BaVO<sub>3</sub> in P2<sub>1</sub>/m; AM05+U; net magnetization 0.20 Bohr magnetons per atom
As3Te2S2 in C2/m; PET-MAD-S 1.6 (machine-learned potential); B<sub>0</sub> 20 GPa